orthorhombic Ti$_2$CaO$_4$ [Cmcm, orthorhombic], Ba$_{Ca}$, 1 in 6 by DFT (PBEsol) -> substitution energy 1.86 eV
orthorhombic silver sesquioxide (Ag$_2$O$_3$) [Fdd2, orthorhombic], Bi$_{Ag}$, 1 in 12 by HSE06 hybrid DFT (remark: doubtful: it includes the strain energy of another functional's geometry) -> substitution energy -2.49 eV
cubic RuMn$_4$W [F$\bar{4}$3m, cubic], Mo$_{W}$, 1 in 4 by r2SCAN meta-GGA -> substitution energy 0.03 eV
tetragonal distrontium stannate (Sr$_2$SnO$_4$) [P4$_2$/ncm, tetragonal], Si$_{Sn}$, 1 in 4 by DFT (PBEsol) -> substitution energy -2.90 eV
TiMo2Al8 [Cm], W substituting for Mo (next to 12 Al), 1 in 10 by r2SCAN meta-GGA -> substitution energy 0.62 eV
orthorhombic Pb$_4$Se$_3$Te [Imm2, orthorhombic], Sb$_{Pb}$ (site 2 of 3), 1 in 16 by r2SCAN meta-GGA (remark: doubtful: this method may have relaxed the cell to another structure than the given one) -> substitution energy 1.61 eV
monoclinic GaIn$_5$P$_3$As$_3$ [Pm, monoclinic], Cd$_{In}$ (site 2 of 5), 1 in 10 by DFT (PBEsol) -> substitution energy 0.72 eV
MgNiSi [P4/nmm], Al substituting for Ni, 1 in 8 by WC (remark: doubtful: it includes the strain energy of another functional's geometry) -> substitution energy 0.88 eV
LN-type zinc metatitanate, W$_{Ti}$, 1 in 8 by DFT (PBEsol) -> substitution energy 4.50 eV
rutile TiO2 [P42/mnm], Ce substituting for Ti, 1 in 8 by SevenNet-0+D3(BJ) (machine-learned potential) -> substitution energy -0.19 eV
monoclinic CuBSe$_2$ [C2/m, monoclinic], As$_{Se}$ (4-fold site), 1 in 16 by AM05 (remark: doubtful: it includes the strain energy of another functional's geometry) -> substitution energy 1.06 eV
monoclinic Ti$_2$Al$_2$GeO$_9$ [C2/m, monoclinic], F$_{O}$ (site 1 of 7), 1 in 18 by HSE06 hybrid DFT -> substitution energy 0.34 eV